(010) PtTm$_{2}$ surface [Pnma]; r2SCAN; WF 3.26 eV